According to the study of a defect (r2SCAN, against HSE06's band edges, with one trapped carrier's self-interaction removed), Ca_Ga in β-Ga2O3 [C2/m, monoclinic] has a defect's formation energy in mid-gap, under the growth that favours it of 1.88 eV.
At the the study of a defect (r2SCAN, against HSE06's band edges) level, Sc_Pt in Zr3Pt3Sb4 [I-43d, cubic] shows a defect's formation energy in mid-gap, under the growth that favours it of 4.12 eV.
At the the study of a defect (r2SCAN, against HSE06's band edges) level, F_i in AlSiCN [P3m1, trigonal] shows a defect's formation energy in mid-gap, under the growth that favours it of 3.52 eV and an interstitial's formation energy in mid-gap, from its element of -1.15 eV.
At the the study of a defect (r2SCAN, against HSE06's band edges) level, F_i in wurtzite-stannite Cu2HgGeS4 shows a defect's formation energy in mid-gap, under the growth that favours it of 1.40 eV and an interstitial's formation energy in mid-gap, from its element of -1.83 eV.